{"compound": "Cmcm TiSi2(010) on P-3m1 Ge2Sb2Te5(0001)", "method": "r2SCAN+rVV10", "shortest interatomic distance across the interface [Å]": 2.70, "interface dipole potential step ΔV [eV]": -0.556}
{"compound": "SmRh (100) [Pm-3m]/KBr (100) [Fm-3m]", "method": "r2SCAN+rVV10", "shortest interatomic distance across the interface [Å]": 2.61, "interface dipole potential step ΔV [eV]": 1.84}